Calculated properties

InGaZnO4 (amorphous, quench rate = 3 K/ps), O atom (bonded to 1 In and 3 Zn; to 2 In and 1 Zn without the defect; 2.15 Å from the defect) at an O vacancy holding one H (charge -1; as H on metal; the missing O was bonded to 2 In and 1 Zn; nearest metals Zn at 1.4 Å, Ga at 1.5 Å, In at 2.4 Å, Zn at 2.9 Å and Zn at 3.5 Å) / HSE06 on r2SCAN geometries (remark: such values missed their lab check; a learned potential made the glass; metals trap two of the electrons, and in HSE06 such forms are almost never as stable as charge +1) / quadrupole coupling C_Q of ¹⁷O: -5.26 MHz